compound	space group	system	theory	remark	result	observed
Cu$_{4}$Ni$_{3}$	I4/mmm	-	PBEsol	-	cell parameter a 2.487 Å; cell parameter along the c axis 24.64 Å; mass density 9.380 g/cm³; average distance from each atom to its closest neighbor 2.464 Å; shortest Cu–neighbor distance in the first coordination shell 2.477 Å; maximum first-shell bond length around copper 2.527 Å	-
Ge$_{5}$Pb$_{2}$Si$_{5}$	P3m1	-	MACE-MPA-0 (machine-learned potential)	-	bulk modulus B$_{0}$ 62 GPa	-
BrClLiNa	R3m	uniaxial strain ∥ [0001]: -0.75%	PBE	-	V/N 21.9 Å3/atom	-
CTiZr$_{2}$	P6$_{3}$/mmc	(0001)-plane biaxial strain: +1.6%	PBEsol	-	cell parameter a 3.270 Å; cell parameter along the c axis 14.89 Å; mass density 5.835 g/cm³; average distance from each atom to its closest neighbor 2.488 Å; shortest Zr–neighbor distance in the first coordination shell 2.294 Å; maximum first-shell bond length around zirconium 2.294 Å	-
GeSn$_{7}$	P$\bar{4}$3m	-	r²SCAN	-	density of states within about 0.2 eV of the Fermi energy 0.055 states/eV per atom	-
N$_{3}$NbTi$_{2}$	Immm	-	LDA	-	density of states within about 0.4 eV of the Fermi energy 0.432 states/eV per atom	-
copper disulphide	Pa$\bar{3}$	P21 starting geometry	PBE+D3(BJ)	-	E$_{f}$ -0.25 eV per atom	-
AlCMo$_{2}$ MAX phase	P6$_{3}$/mmc	pressurized to 3 GPa	PBE	-	cell parameter a 3.007 Å; cell parameter along the c axis 13.44 Å; mass density 7.286 g/cm³; average distance from each atom to its closest neighbor 2.276 Å; mean distance d$_{avg}$ of the 3 nearest atoms from the Mo site 2.112 Å	-
AsPRb$_{2}$V	Immm	-	PBEsol	-	total magnetic moment per atom 0.41 μB/atom	-
Si$_{3}$Sn$_{2}$	Imm2	(100) in-plane biaxial strain of +1%, no out-of-plane cell relaxation	PBEsol	-	average distance from each atom to its closest neighbor 2.471 Å; shortest Si–neighbor distance in the first coordination shell 2.363 Å; maximum first-shell bond length around silicon 2.621 Å	-
Ge$_{3}$O$_{8}$Sn$_{5}$	Imm2	(001)-plane biaxial strain: +1.5%	r²SCAN	-	hole conductivity effective mass (directional harmonic mean) 1.548 m_e	-
Al$_{2}$GeO$_{7}$Si	Cm	-	PBEsol	-	V/N 10.5 Å3/atom	-
Mn$_{2}$MoP$_{12}$	C2/c	-	PBE	-	V/N 14.6 Å3/atom	-
HfS$_{8}$Sn$_{2}$Zr	Pm	(001)-plane biaxial strain: -1%	PBE+D3(BJ)	-	maximum first-shell bond length around sulfur 2.650 Å; out-of-plane strain normal to (001) 0.839 %	-
C$_{4}$Si$_{3}$Sn	P3m1	-	TASK	-	calculated minimum direct band gap 3.380 eV	-
CoGePdSi	Pm	-	r²SCAN	-	density of states within about 0.2 eV of the Fermi energy 0.291 states/eV per atom	-
CHf$_{2}$N$_{3}$Zr$_{2}$	Imm2	(010)-plane biaxial strain: -2%	PET-OMAD-S (machine-learned potential)	-	energy difference ΔE with respect to the unstrained lattice 18.73 meV/atom; mean biaxial stress (tension positive) -13.41 GPa	-
infinite-layer CaCoO$_{2}$	P4/mmm	-	PBE	-	total magnetic moment per atom 0.51 μB/atom	-
B$_{2}$Br$_{8}$LiNa	Amm2	-	PBE	doubtful: it includes the strain energy of another functional's geometry	E$_{f}$ -1.12 eV per atom	-
olivine lithium manganese(II) phosphate	-	uniaxial strain ∥ [001]: +3%	r²SCAN	not the ground state	calculated band gap 3.09 eV	-
BaO$_{6}$PbTi$_{2}$	I4mm	-	PBE	-	V/N 14.3 Å3/atom	-
GaN	P63/mmc	at 1.5 GPa	LDA (VWN)	-	hole conductivity effective mass (directional harmonic mean) 1.575 m_e	GaN (phase not stated) at ambient pressure: hole mass = 0.6 m_e (4 K)
Ge$_{2}$Pd$_{3}$Pt$_{2}$Si$_{3}$	P3m1	-	SevenNet-0 (machine-learned potential)	doubtful: it relaxed to a cell whose proportions differ from the given one's by over 8%	VRH shear modulus G 14.02 GPa; modulus of elasticity (Hill average) 40.44 GPa; elastic tensor component C$_{11}$ 115.0 GPa; elastic tensor component C$_{12}$ 109.2 GPa; elastic tensor component C$_{13}$ 117.9 GPa; elastic tensor component C$_{33}$ 173.2 GPa	-
AlAs$_{2}$Ga$_{2}$P	Imm2	-	MS2	-	calculated minimum direct band gap 1.600 eV	-